Simulation summary

1. interstitial O near the a-La$_{2}$O$_{3}$/a-SiO$_{2}$ interface, 4.4 Å deep in a-La$_{2}$O$_{3}$ from interface 1, coordination 2 La + 1 Si (q = +2), 2 La + 1 Si (q = -2): TASK (remark: one site in one model; a metastable level in HSE06; includes a wider rearrangement of the stack; the defect moves or rebonds away from this site; its depth differs with its charge; the same calculation in HSE06 missed its lab check) transition level above valence band of amorphous La2O3 (-1/-2) 0.46 eV